DFT results

[HSE06+D3(BJ)] SnS2 (tin disulfide) [R-3m, #166], +1.6% equibiaxial strain in (0001), other strain components zero: theoretical bandgap = 2.04 eV; vs experiment: unstrained SnS2 (P-3m1): band gap 2.31 eV
[evGW@r2SCAN] Rb2YScSe4 [P2/m, #10]: theoretical bandgap = 3.82 eV
[B1WC] KNaCuAs [Ama2, #40]: theoretical bandgap = 1.65 eV
[DFT (LDA)] ZrNi2Si2 [I4/mmm, #139], under an applied pressure of 2.5 GPa: theoretical bandgap = 0.00 eV
[HISS] AgZn2AlTe4 [I-42m, #121]: theoretical bandgap = 2.42 eV
[TASK] SnZrBr6 [R-3, #148]: theoretical bandgap = 2.57 eV
[DFT-HSE06] MoSe3 (molybdenum triselenide) [P21/c, #14]: theoretical bandgap = 0.00 eV
[HSEsol] MgNbRuNi [F-43m, #216]: theoretical bandgap = 0.00 eV
[optB88-vdW] Li2Nb2Se3S [P3m1, #156], -3% [11-20] uniaxial strain: theoretical bandgap = 0.65 eV
[DD-RSH-CAM] In2GaAlAs4 [Cm, #8]: theoretical bandgap = 1.07 eV
[DFT-r2SCAN] TiMoSSe3 [P3m1, #156], +1.6% equibiaxial strain in (0001), other strain components zero: theoretical bandgap = 0.00 eV
[DFT (LDA)] Sn2PbSiO8 [Cmmm, #65]: theoretical bandgap = 0.59 eV